Calculated properties

- CoNiCuAl3 (Amm2): PET-OMat-S (machine-learned potential) formation energy -0.49 eV atom⁻¹
- Cs4FHI2 (Cmmm): PBE0@PBE theoretical lowest direct band-gap energy E_dir 4.836 eV
- Cr2MgO4 (I4_1/amd): PBEsol polycrystalline shear wave velocity 3.664 km/s, θD from the mean sound velocity 566.1 K
- ClKO3 (R3m), in the KO3Br lattice: PBE average electron effective mass 1.35 m_e